Calculated properties

According to DD-PBE0 on HSE06 geometries, Cu at the B position in cubic BN in F-43m (charge +1, spin 3/2, about Td symmetry, nucleus: B with 4 N at 1.56 to 1.57 Å, 3.62 Å from the atom with the most spin, mean of 6 alike) has a ¹¹B Fermi contact term A_iso of -0.33 MHz, an A_dip(¹¹B) (A∥ = A_iso + 2A_dip) of 0.37 MHz, a nuclear quadrupole coupling constant of ¹¹B of -0.09 MHz and a Voronoi atomic spin population ρ of 0.000 electrons.